| compound | symmetry | system | method | remark | result |
|---|---|---|---|---|---|
| (110) La2 Ni3 Si2 surface | C2/m | slab thickness = 10.4 Å | DFT (r2SCAN) | - | workfunction 2.96 eV |
| (010) P2 Zn1 surface | Pna21 | slab thickness = 7.6 Å | DFT (LDA) | doubtful: it includes the strain energy of another functional's geometry | E_surf 1.35 J/m2 |
| (100) rutile VO2 surface | P42/mnm | slab thickness = 4.5 Å | DFT (LDA) | - | magnetic moment 0.33 Bohr magnetons per atom |
| Nb4Se3S5 | Cm | - | r2SCAN+rVV10 | - | atomic volume 20.6 Å^3/atom |